First-principles data

## tetragonal In$_2$PtRhBa (space group P4/nmm, tetragonal), neutral Rh vacancy, 30-atom cell, from the pure elements
r2SCAN results
formation enthalpy: 0.69 eV

## cubic CaSr$_3$O$_4$ (space group Pm-3m, cubic), neutral He interstitial, 32-atom cell, from the pure elements
r2SCAN+rVV10 results
formation enthalpy: 1.17 eV